DFT results

clean TiN(100), N atom (in H3N2; bonded to 2 H and N, and to Ti of the surface) of the adsorbed product of the step N2H4 → NHNH2* + H* (N2H4 dissociates at a bond to H), coverage 0.86 per nm² by r2SCAN+rVV10 (remark: the program warned about the relaxation's electronic state; the product may have lower forms) → r(N-H) 1.02 Å, r(N-N) 1.45 Å, N–Ti bond length to the surface 2.32 Å, Δz above the uppermost heavy atom of the adsorbate-free surface 2.1 Å